Simulation summary

Formula & Case & Method & Remark & log k (base 10, k in s⁻¹) for the surface reaction from the adsorbed state at 250 °C \\
\hline
a-SiO$_2$ with a surface OH coverage of 4.1 per nm² & reaction O-[C3H9Si]* + Ru(EtCp)2 → O-Ru(EtCp)* + [C3H9Si]EtCp (Ru(EtCp)2 = bis(ethylcyclopentadienyl)ruthenium) at a full inhibitor layer of (dimethylamino)trimethylsilane (bound by SiMe3(NMe2) + H* → SiC3H9* + C2H7N; 2.8 per nm²), 1.45 nm² cell, gas at 10 Pa & transition-state theory on rev-vdW-DF2//r2SCAN+rVV10 & not checked against measurements; from a constrained structure, not a true saddle; one patch of a glass that a learned potential made; the slab has a lower form; with estimated vibrations & -36.0 \\